DFT results

Task: estimate the optB88-vdW result for CsAuCaTe2 (space group Cmme).
Answer: atomic volume 39.3 Å³ per atom

Q: What does PBEsol give for CdHgZn2Se3Te (space group P1)?
A: The atomic volume is 26.5 Å³ per atom.